Calculated properties

According to derived from HSE06, and from the study of doping limits (r2SCAN, against HSE06's band edges), Mg₃HgTe₄ in P4̄3m has a span between the two doping limits of 1.67 eV.

According to vdW-DF3-opt2, Ti₂CCl₂ in P3̄m1 has a formation energy of -1.57 eV/atom.